Simulation summary

r2SCAN+rVV10 on rev-vdW-DF2 geometries run on clean nickel (111) surface, ordered monolayer of the thiol C11H24OS (R-SH → RS* + ½ H2, R = 11-hydroxyundecyl), Γ = 4.81 molecules nm⁻², 1/cell (remark: this kind of calculation missed its lab check; such changes were mostly too negative) finished: work function shift relative to the uncoated surface = -2.54 eV
BEEF-vdW on rev-vdW-DF2 geometries run on bare anatase TiO2(101), ordered monolayer of the phosphonic acid C12H24F3O3P (R-PO(OH)2 → RPO3H* + H*, R = 12,12,12-trifluorododecyl, H* on a surface anion), 2.58 molecules per nm², 1 per cell (remark: this kind of calculation missed its lab check; such changes were mostly too negative) finished: surface-dipole contribution to the work function change on coating (vacuum-level step, no band bending) = -1.07 eV
rev-vdW-DF2 run on bare Al(111), ordered monolayer of the carboxylic acid C8H8O2 (R-COOH → RCOO* + ½ H2, R = benzyl), 4.15 molecules per nm², 2 per cell (remark: this kind of calculation missed its lab check; such changes were mostly too negative; a thicker slab binds a little more weakly) finished: work function shift relative to the uncoated surface = -1.24 eV
optB88-vdW on rev-vdW-DF2 geometries run on clean platinum (111) surface, ordered monolayer of the alkyne C6H10 (R-C≡CH → RCC* + ½ H2, R = butyl), Γ = 5 molecules nm⁻², 1/cell (remark: this kind of calculation missed its lab check; such changes were mostly too negative; noisy by about 0.05 eV) finished: work function shift relative to the uncoated surface = -2.25 eV
r2SCAN+rVV10 on rev-vdW-DF2 geometries run on clean palladium (111) surface, ordered monolayer of the carboxylic acid C9H18O2 (R-COOH → RCOO* + ½ H2, R = octyl), Γ = 5.09 molecules nm⁻², 1/cell (remark: this kind of calculation missed its lab check; r2SCAN+rVV10's magnetism here may be an artefact; such changes were mostly too negative) finished: work function shift relative to the uncoated surface = -1.28 eV
BEEF-vdW on rev-vdW-DF2 geometries run on clean rhodium (111) surface, ordered monolayer of the phosphonic acid C10H6F17O3P (R-PO(OH)2 → RPO3H* + ½ H2, R = 1H,1H,2H,2H-perfluorodecyl), Γ = 2.68 molecules nm⁻², 1/cell (remark: this kind of calculation missed its lab check; such changes were mostly too negative) finished: work function shift relative to the uncoated surface = 0.09 eV
rev-vdW-DF2 run on clean iridium (111) surface, ordered monolayer of the alcohol C4H10O (R-OH → RO* + ½ H2, R = butyl), Γ = 3.93 molecules nm⁻², 1/cell (remark: this kind of calculation missed its lab check; such changes were mostly too negative) finished: work function shift relative to the uncoated surface = -1.10 eV
BEEF-vdW on rev-vdW-DF2 geometries run on bare Ta(110), ordered monolayer of the thiol C12H10S (R-SH → RS* + ½ H2, R = biphenyl-4-yl), 3.72 molecules per nm², 2 per cell (remark: this kind of calculation missed its lab check; such changes were mostly too negative; a packing with broken molecules is lower, so the layer may not last) finished: work function shift relative to the uncoated surface = -1.61 eV
r2SCAN+rVV10 on rev-vdW-DF2 geometries run on bare GaN(10-10), ordered monolayer of the amine C6H7N (R-NH2 → RNH2*, R = phenyl), 2.43 molecules per nm², 2 per cell (remark: this kind of calculation missed its lab check; such changes were mostly too negative; protons moved, so the layer isn't quite the equation's product) finished: surface-dipole contribution to the work function change on coating (vacuum-level step, no band bending) = -1.01 eV
r2SCAN+rVV10 on rev-vdW-DF2 geometries run on bare NiAl(110) surface, ordered monolayer of the carboxylic acid C9H18O2 (R-COOH → RCOO* + ½ H2, R = octyl), Γ = 4.33 molecules nm⁻², 1/cell (remark: this kind of calculation missed its lab check; such changes were mostly too negative) finished: work function shift relative to the uncoated surface = -1.97 eV
optB88-vdW on rev-vdW-DF2 geometries run on bare Ti(0001), ordered monolayer of the phosphonic acid C4H11O3P (R-PO(OH)2 → RPO3H* + ½ H2, R = butyl), 3.85 molecules per nm², 2 per cell (remark: this kind of calculation missed its lab check; r2SCAN+rVV10's magnetism here may be an artefact; such changes were mostly too negative; noisy by about 0.05 eV; without spin, though the layer may be magnetic) finished: work function shift relative to the uncoated surface = -1.99 eV
optB88-vdW on rev-vdW-DF2 geometries run on bare rutile GeO₂(110), ordered monolayer of the alcohol C10H5F17O (R-OH → RO* + H*, R = 1H,1H,2H,2H-perfluorodecyl, H* on a surface anion), Γ = 3.74 molecules nm⁻², 2/cell (remark: this kind of calculation missed its lab check; sensitive to the slab's thickness; such changes were mostly too negative; protons moved, so the layer isn't quite the equation's product) finished: surface-dipole contribution to the work function change on coating (vacuum-level step, no band bending) = -0.78 eV
BEEF-vdW on rev-vdW-DF2 geometries run on bare Co(0001), ordered monolayer of the thiol C12H10S (R-SH → RS* + ½ H2, R = biphenyl-4-yl), 4.76 molecules per nm², 2 per cell (remark: this kind of calculation missed its lab check; such changes were mostly too negative) finished: work function shift relative to the uncoated surface = -1.64 eV
BEEF-vdW on rev-vdW-DF2 geometries run on α-quartz SiO2(10-10) with 7.6 vicinal silanols per nm², ordered monolayer of the aminosilane C16H37NSi (O-H* + R-SiMe2(NMe2) → O-SiMe2R* + HNMe2, R = dodecyl), Γ = 2.55 molecules nm⁻², 2/cell (remark: this kind of calculation missed its lab check; such changes were mostly too negative) finished: surface-dipole contribution to the work function change on coating (vacuum-level step, no band bending) = -1.12 eV
optB88-vdW on rev-vdW-DF2 geometries run on bare Ag(111), ordered monolayer of the phosphonic acid C11H26NO3P (R-PO(OH)2 → RPO3H* + ½ H2, R = 11-aminoundecyl), 3.97 molecules per nm², 2 per cell (remark: this kind of calculation missed its lab check; such changes were mostly too negative; noisy by about 0.05 eV) finished: work function shift relative to the uncoated surface = -1.05 eV
r2SCAN+rVV10 on rev-vdW-DF2 geometries run on bare AlN(101̄0) surface, ordered monolayer of the amine C18H39N (R-NH2 → RNH2*, R = octadecyl), Γ = 3.24 molecules nm⁻², 1/cell (remark: this kind of calculation missed its lab check; such changes were mostly too negative; protons moved, so the layer isn't quite the equation's product) finished: surface-dipole contribution to the work function change on coating (vacuum-level step, no band bending) = -0.35 eV